DFT results

formula & case & theory & remark & net s spin on the atom (in its PAW sphere) [electrons] \\
\hline
InGaZnO₄ (amorphous, quench rate = 270 K/ps) & H atom (neighbours Zn at 1.74 Å (which has 4 O), In at 2.06 Å (5 O); nearest O at 2.33 and 2.42 Å) with the most spin in its sphere at interstitial H (charge 0; as H on metal; nearest metals Zn at 1.7 Å, In at 2.1 Å, Ga at 2.7 Å, Zn at 2.8 Å and Ga at 3.0 Å) & HSE06 on r2SCAN geometries & a learned potential made the glass; the structure isn't a minimum in HSE06; this form is never the stable one in HSE06 & 0.221 \\